tetragonal HfSiO₄ (space group I4₁/amd), Co_Hf defect, charge -2, spin 3/2, about Cs symmetry, nucleus: O with 1 Si at 1.61 Å, 1 Co at 2.15 Å and 1 Hf at 2.16 Å, 2.15 Å from the atom with the most spin, mean of 2 alike by DD-PBE0 on HSE06 geometries (remark: the sign means little, as η is near 1) → ¹⁷O NQCC 2.80 MHz
hafnium zirconium oxide (HfZrO₄) (space group Pc), Ag_Hf defect, polar orthorhombic phase, Hf and Zr in alternate (001) planes, charge -2, spin 1/2, about C1 symmetry, nucleus: O with 2 Zr at 2.12 to 2.19 Å, 1 Hf at 2.19 Å and 1 Ag at 2.21 Å, 2.21 Å from the atom with the most spin by DD-PBE0 on HSE06 geometries (remark: the sign means little, as η is near 1) → ¹⁷O NQCC 1.31 MHz
θ-Al₂O₃, Va_Al–N_O, charge +1, spin 1/2, on the Al site with 4 O at a mean 1.77 Å and the O site with 3 Al at a mean 1.83 Å, about C1 symmetry, nucleus: O with 1 N at 1.20 Å and 2 Al at 2.00 to 2.07 Å, 1.2 Å from the atom with the most spin by PBEsol on HSE06 geometries (remark: the sign means little, as η is near 1) → ¹⁷O NQCC -5.23 MHz
MgO (space group Fm-3m), Ti on Mg's site next to a vacancy of Mg, charge +1, spin 1/2, about Cs symmetry, nucleus: O with 6 Mg at 2.08 to 2.14 Å, 2.93 Å from the atom with the most spin by r²SCAN on HSE06 geometries (remark: HSE06, which gave the structure, may spread the hole too far) → ¹⁷O NQCC -0.92 MHz, N↑ − N↓ in the atom's Voronoi cell 0.044 electrons
ferroelectric orthorhombic HfO₂, Y_Hf defect, charge 0, spin 1/2, about C1 symmetry, nucleus: O with 3 Hf at 2.13 to 2.25 Å and 1 O at 2.34 Å, with the most spin by r²SCAN on HSE06 geometries (remark: a lower, rearranged state exists; the defect's images may have set the spin's place; the electron may be partly the host's own) → ¹⁷O NQCC -7.69 MHz, N↑ − N↓ in the atom's Voronoi cell 0.514 electrons
monoclinic ZrO₂, Va_O–Ti_Zr, charge -1, spin 1/2, on the O site with 3 Zr at a mean 2.09 Å, about C1 symmetry, nucleus: O with 2 Zr at 2.03 to 2.12 Å and 1 Ti at 2.04 Å, 2.04 Å from the atom with the most spin by r²SCAN on HSE06 geometries (remark: the sign means little, as η is near 1) → ¹⁷O NQCC -0.58 MHz
antiferrodistortive SrTiO₃, Cr_Ti defect, charge -1, spin 3/2, about C1 symmetry, nucleus: O with 2 Ti at 1.89 to 2.03 Å and 3 Sr at 2.71 to 2.78 Å, 4.31 Å from the atom with the most spin, mean of 2 alike by r²SCAN on HSE06 geometries (remark: some of the distortion may be the host's own; its structure isn't quite that of the measured centre) → ¹⁷O NQCC -0.91 MHz, N↑ − N↓ in the atom's Voronoi cell 0.002 electrons
diamond-cubic Ge (space group Fd-3m), N on Ge's site next to interstitial O, at the measured lattice, charge 0, spin 1/2, about C1 symmetry, nucleus: O with 2 Ge at 1.77 to 1.80 Å, part of the defect, 3.48 Å from the atom with the most spin by DD-PBE0 on HSE06 geometries → ¹⁷O NQCC -6.55 MHz, N↑ − N↓ in the atom's Voronoi cell 0.008 electrons